First-principles data

DFT (r2SCAN) predicts that Ge on Ti's site in amorphous TiSi (mean over sites) (remark: not checked against measurements; a learned potential made the glass; some hops differ from the host atom's; sites were chosen for an easy hop of the host's atom) has a binding energy to a neighbouring Ti vacancy (positive if they attract) of -0.47 eV.
RPBE on r2SCAN geometries predicts that Ag substituting for Ti in amorphous Ru<sub>50</sub>Ti<sub>50</sub> (sample mean, one value per site) (remark: not checked against measurements; a learned potential made the glass; only 1 site gave a value; sites were chosen for an easy hop of the host's atom) has a binding energy to a neighbouring Ti vacancy (positive if they attract) of 0.13 eV and a barrier to hop into a neighbouring Ti vacancy of 0.56 eV.